DFT results

r2SCAN+rVV10 run on cubic MgAg(110)/orthorhombic Ag2GeS3(100) (remark: this method failed a lab check: work of separation) finished: ideal work of separation (W_sep) = 0.94 J m⁻²
r2SCAN+rVV10 run on rhombohedral LiNbO3(11-20)/monoclinic Zn2V2O7(111) finished: ideal work of separation (W_sep) = 1.48 J m⁻², minimum atom–atom distance between film and substrate = 1.97 Å, interface dipole barrier = -0.03 eV
r2SCAN+rVV10 run on Fm-3m Co2MnAl(100) on Pmc21 InGaN2(100) [wurtzite (11-20)] (remark: this method failed a lab check: work of separation) finished: ideal work of separation (W_sep) = 2.44 J m⁻²
r2SCAN+rVV10 run on Pm-3n Mo3Ge(110) on F-43m InP(110) (remark: this method failed a lab check: work of separation) finished: ideal work of separation (W_sep) = 3.27 J m⁻²